DFT results

At the HSE06 level, near-interface Ga_Hf in an a-HfO$_2$/a-InGaZnO$_4$ stack (1.7 Å into the amorphous HfO2 from interface 2, at a site bonded to 6 O) (remark: one site in one model) shows a total spin magnetic moment (q = 0) of 1 μB, a nearest-neighbour distance of the Ga atom (Ga–O), q = 0 of 1.858 Å, an IAO charge on the gallium atom (q = 0) of 1.03 e and a largest Hirshfeld atomic magnetic moment, on O, in charge state 0 of 0.52 μB.